AlN(0001) surface terminated by NH2 on three quarters of the top Al and by NH3 on the remaining quarter, reaction N-H* + Mo(MeCp)(CO)2(NO) → N-Mo(CO)2(NO)* + MeCpH (Mo(MeCp)(CO)2(NO) = dicarbonyl(methylcyclopentadienyl)(nitrosyl)molybdenum), 1.00 nm² cell
functional: r2SCAN+rVV10
remark: the polar slab has an unscreened field
length of the Mo-N bond created by the reaction, measured in the product: 2.27 Å